First-principles data

Q: What does r2SCAN give for Fe_i diffusion in 4H-silicon carbide in P63mc, No. 186 (path: the lowest for long-range travel within one plane, charge 0) (remark: a rival form or path lies close; the supercell may bias an open shell's anisotropy; not checked against measurements)?
A: The lowest principal value of the saddle's elastic dipole less the ground state's orientation average (positive if it expands the crystal) is -2.4 eV, the middle principal value of the saddle's elastic dipole less the ground state's orientation average (positive if it expands the crystal) is 6.8 eV and the highest principal value of the saddle's elastic dipole less the ground state's orientation average (positive if it expands the crystal) is 18.1 eV.

Q: What does RPBE give for B_i diffusion in alpha-cobalt (path: the lowest for long-range travel within one plane) (remark: this method missed its lab check)?
A: The lowest principal value of the saddle's elastic dipole less the ground state's orientation average (positive if it expands the crystal) is -4.1 eV, the middle principal value of the saddle's elastic dipole less the ground state's orientation average (positive if it expands the crystal) is 0.1 eV and the highest principal value of the saddle's elastic dipole less the ground state's orientation average (positive if it expands the crystal) is 9.4 eV.

Task: estimate the HSE06 result for Na migration by the interstitial mechanism in bixbyite In2O3 in Ia-3 (path: the lowest for long-range travel, charge +1) (remark: a rival form or path lies close; not checked against measurements).
Answer: lowest principal value of the saddle's elastic dipole less the ground state's orientation average (positive if it expands the crystal) -2.1 eV, middle principal value of the saddle's elastic dipole less the ground state's orientation average (positive if it expands the crystal) 8.0 eV and highest principal value of the saddle's elastic dipole less the ground state's orientation average (positive if it expands the crystal) 12.2 eV

Q: What does PBEsol give for Ru_i diffusion in monoclinic zirconia in P21/c, No. 14 (path: the lowest for long-range travel along one line, charge +4) (remark: a rival form or path lies close; the supercell may bias an open shell's anisotropy; not checked against measurements)?
A: The lowest principal value of the saddle's elastic dipole less the ground state's orientation average (positive if it expands the crystal) is 1.8 eV, the middle principal value of the saddle's elastic dipole less the ground state's orientation average (positive if it expands the crystal) is 11.9 eV and the highest principal value of the saddle's elastic dipole less the ground state's orientation average (positive if it expands the crystal) is 16.1 eV.

Task: estimate the HSE06 result for Sn_i diffusion in wurtzite zinc oxide (path: the lowest for long-range travel within one plane, charge +2) (remark: a rival form or path lies close; not checked against measurements).
Answer: lowest principal value of the saddle's elastic dipole less the ground state's orientation average (positive if it expands the crystal) -5.2 eV, middle principal value of the saddle's elastic dipole less the ground state's orientation average (positive if it expands the crystal) -3.3 eV and highest principal value of the saddle's elastic dipole less the ground state's orientation average (positive if it expands the crystal) 1.5 eV

Task: estimate the HSE06 result for Hf_i diffusion in diamond cubic silicon in Fd-3m, No. 227 (path: the lowest for long-range travel, charge +1) (remark: a change of spin could lower the barrier; the same calculation in r2SCAN missed its lab check).
Answer: lowest principal value of the saddle's elastic dipole less the ground state's orientation average (positive if it expands the crystal) -2.0 eV, middle principal value of the saddle's elastic dipole less the ground state's orientation average (positive if it expands the crystal) 9.7 eV and highest principal value of the saddle's elastic dipole less the ground state's orientation average (positive if it expands the crystal) 9.7 eV

Q: What does r2SCAN give for Ti-vacancy-assisted migration of Ti-site Zn in alpha-titanium in P63/mmc, No. 194 (path: the lowest for long-range travel within one plane) (remark: a rival form or path lies close; the same calculation in PBEsol missed its lab check)?
A: The lowest principal value of the saddle's elastic dipole less the ground state's orientation average (positive if it expands the crystal) is -3.5 eV, the middle principal value of the saddle's elastic dipole less the ground state's orientation average (positive if it expands the crystal) is -2.7 eV and the highest principal value of the saddle's elastic dipole less the ground state's orientation average (positive if it expands the crystal) is 8.2 eV.

Q: What does HSE06 give for Mg_i diffusion in zincblende boron nitride (path: the lowest for long-range travel, charge +2) (remark: not checked against measurements)?
A: The lowest principal value of the saddle's elastic dipole less the ground state's orientation average (positive if it expands the crystal) is -19.3 eV, the middle principal value of the saddle's elastic dipole less the ground state's orientation average (positive if it expands the crystal) is 23.6 eV and the highest principal value of the saddle's elastic dipole less the ground state's orientation average (positive if it expands the crystal) is 23.6 eV.

Q: What does r2SCAN give for Al-vacancy-assisted migration of Al-site Fe in 2H-aluminum nitride (path: the lowest for long-range travel within one plane, charge -3) (remark: a rival form or path lies close; the supercell may bias an open shell's anisotropy; not checked against measurements)?
A: The lowest principal value of the saddle's elastic dipole less the ground state's orientation average (positive if it expands the crystal) is -15.2 eV, the middle principal value of the saddle's elastic dipole less the ground state's orientation average (positive if it expands the crystal) is -1.6 eV and the highest principal value of the saddle's elastic dipole less the ground state's orientation average (positive if it expands the crystal) is 3.9 eV.

Q: What does RPBE give for N_i diffusion in bcc molybdenum (path: the lowest for long-range travel) (remark: the same calculation in PBEsol missed its lab check)?
A: The lowest principal value of the saddle's elastic dipole less the ground state's orientation average (positive if it expands the crystal) is -1.7 eV, the middle principal value of the saddle's elastic dipole less the ground state's orientation average (positive if it expands the crystal) is 4.7 eV and the highest principal value of the saddle's elastic dipole less the ground state's orientation average (positive if it expands the crystal) is 4.7 eV.

Q: What does r2SCAN give for In_i diffusion in monoclinic hafnium oxide in P21/c, No. 14 (path: the lowest for long-range travel within one plane, charge +3) (remark: a rival form or path lies close; not checked against measurements)?
A: The lowest principal value of the saddle's elastic dipole less the ground state's orientation average (positive if it expands the crystal) is 3.1 eV, the middle principal value of the saddle's elastic dipole less the ground state's orientation average (positive if it expands the crystal) is 11.2 eV and the highest principal value of the saddle's elastic dipole less the ground state's orientation average (positive if it expands the crystal) is 20.6 eV.

Task: estimate the r2SCAN result for Br_i diffusion in beta-silicon nitride (path: the lowest for long-range travel along one line, charge +1) (remark: not checked against measurements).
Answer: lowest principal value of the saddle's elastic dipole less the ground state's orientation average (positive if it expands the crystal) -12.4 eV, middle principal value of the saddle's elastic dipole less the ground state's orientation average (positive if it expands the crystal) -0.2 eV and highest principal value of the saddle's elastic dipole less the ground state's orientation average (positive if it expands the crystal) 6.8 eV

Task: estimate the PBEsol result for W_i diffusion in θ-alumina (path: the lowest for long-range travel along one line, charge +2) (remark: a rival form or path lies close; the supercell may bias an open shell's anisotropy; not checked against measurements).
Answer: lowest principal value of the saddle's elastic dipole less the ground state's orientation average (positive if it expands the crystal) -10.2 eV, middle principal value of the saddle's elastic dipole less the ground state's orientation average (positive if it expands the crystal) -7.7 eV and highest principal value of the saddle's elastic dipole less the ground state's orientation average (positive if it expands the crystal) 9.6 eV

Q: What does PBEsol give for Al-vacancy-assisted migration of Al-site Nb in cubic aluminum in Fm-3m, No. 225 (path: the lowest for long-range travel) (remark: this method missed its lab check)?
A: The lowest principal value of the saddle's elastic dipole less the ground state's orientation average (positive if it expands the crystal) is -4.0 eV, the middle principal value of the saddle's elastic dipole less the ground state's orientation average (positive if it expands the crystal) is -1.8 eV and the highest principal value of the saddle's elastic dipole less the ground state's orientation average (positive if it expands the crystal) is 6.6 eV.

Q: What does PBEsol give for As-vacancy-assisted migration of As-site P in CuAu-I ordered In0.5Ga0.5As (an ordered alloy, path: the lowest for long-range travel within one plane, charge +1) (remark: a rival form or path lies close; not checked against measurements)?
A: The lowest principal value of the saddle's elastic dipole less the ground state's orientation average (positive if it expands the crystal) is -0.8 eV, the middle principal value of the saddle's elastic dipole less the ground state's orientation average (positive if it expands the crystal) is 0.3 eV and the highest principal value of the saddle's elastic dipole less the ground state's orientation average (positive if it expands the crystal) is 12.5 eV.

Task: estimate the HSE06 result for Cr_i diffusion in monoclinic IGZO in P2/m, No. 10 (with its cations ordered, path: the lowest for long-range travel along one line, charge +3) (remark: depends on the cell's size; a rival form or path lies close; the supercell may bias an open shell's anisotropy; not checked against measurements).
Answer: lowest principal value of the saddle's elastic dipole less the ground state's orientation average (positive if it expands the crystal) -11.1 eV, middle principal value of the saddle's elastic dipole less the ground state's orientation average (positive if it expands the crystal) 0.5 eV and highest principal value of the saddle's elastic dipole less the ground state's orientation average (positive if it expands the crystal) 8.6 eV